{"formula": "interstitially incorporated K in amorphous W₆₄B₂₀N₁₆", "case": "relaxed from the largest voids, site-averaged", "xc": "PBEsol on r2SCAN geometries", "remark": "the same calculation in r2SCAN missed its lab check; a learned potential made the glass; single hops understate the barrier to diffusion", "lowest hopping barrier (single jump) [eV]": 3.32, "saddle-point energy of the lowest-barrier hop relative to bulk K [eV]": 7.77}
{"formula": "an extra V atom in amorphous Ru80P20", "case": "relaxed from the largest voids, mean over sites", "xc": "r²SCAN", "remark": "this method missed its lab check; a learned potential made the glass; single hops understate the barrier to diffusion", "lowest hopping barrier (single jump) [eV]": 1.08}
{"formula": "interstitially incorporated La in amorphous ZrB₂", "case": "relaxed from the largest voids, site-averaged", "xc": "RPBE on r2SCAN geometries", "remark": "the same calculation in r2SCAN missed its lab check; a learned potential made the glass; other atoms move most in some hops; single hops understate the barrier to diffusion", "lowest hopping barrier (single jump) [eV]": 2.17, "saddle-point energy of the lowest-barrier hop relative to bulk La [eV]": 4.25}
{"formula": "interstitially incorporated Na in amorphous Mo₂C", "case": "relaxed from the largest voids, site-averaged", "xc": "PBEsol on r2SCAN geometries", "remark": "the same calculation in r2SCAN missed its lab check; a learned potential made the glass; a lower path may be missing; other atoms move most in some hops; single hops understate the barrier to diffusion", "lowest hopping barrier (single jump) [eV]": 2.06, "saddle-point energy of the lowest-barrier hop relative to bulk Na [eV]": 5.06}
{"formula": "an extra B atom in amorphous Mo2C", "case": "relaxed from the largest voids, mean over sites", "xc": "PBEsol on r2SCAN geometries", "remark": "the same calculation in r2SCAN missed its lab check; a learned potential made the glass; single hops understate the barrier to diffusion", "lowest hopping barrier (single jump) [eV]": 0.80, "saddle-point energy of the lowest-barrier hop relative to bulk B [eV]": 0.57}
{"formula": "interstitially incorporated Be in amorphous MoN", "case": "relaxed from the largest voids, site-averaged", "xc": "RPBE on r2SCAN geometries", "remark": "the same calculation in r2SCAN missed its lab check; a learned potential made the glass; single hops understate the barrier to diffusion", "lowest hopping barrier (single jump) [eV]": 0.74}
{"formula": "interstitially incorporated Sb in amorphous Ru₈₀P₂₀", "case": "relaxed from the largest voids, site-averaged", "xc": "PBEsol on r2SCAN geometries", "remark": "the same calculation in r2SCAN missed its lab check; a learned potential made the glass; other atoms move most in some hops; single hops understate the barrier to diffusion", "lowest hopping barrier (single jump) [eV]": 1.59}
{"formula": "interstitially incorporated B in amorphous Ni₅₀Ta₅₀", "case": "relaxed from the largest voids, site-averaged", "xc": "RPBE on r2SCAN geometries", "remark": "the same calculation in r2SCAN missed its lab check; a learned potential made the glass; single hops understate the barrier to diffusion", "lowest hopping barrier (single jump) [eV]": 1.06}
{"formula": "interstitially incorporated Zr in amorphous Ta₄N", "case": "relaxed from the largest voids, site-averaged", "xc": "r²SCAN", "remark": "this method missed its lab check; a learned potential made the glass; single hops understate the barrier to diffusion", "lowest hopping barrier (single jump) [eV]": 2.44, "saddle-point energy of the lowest-barrier hop relative to bulk Zr [eV]": 2.75}